{"formula": "Ga2Se2Te", "sg": "I41md", "case": "As substituting for Se, 1 in 12", "xc": "r2SCAN+D4", "computed width of the largest electronic gap close to EF [eV]": 1.673, "computed energy gap between occupied and unoccupied states [eV]": 0.000}